non-crystalline InGaZnO4, O atom (bonded to 1 Ga and 2 Zn; 2.49 Å from the defect) at an O vacancy holding one H (charge +1; as H on metal; the missing O was bonded to 2 Ga and 2 Zn; nearest metals Zn at 1.7 Å, Ga at 1.7 Å, Ga at 2.3 Å, Zn at 2.6 Å and Zn at 3.6 Å) by r2SCAN (remark: not checked against measurements; a learned potential made the glass; without the cell's charged background, about 0.2 eV higher per unit of positive charge; with the core hole its sign may differ) -> initial-state O 1s core-level binding energy shift relative to the O average in the defect-free film 0.12 eV, defect-induced initial-state shift in the O 1s binding energy of the same atom -0.26 eV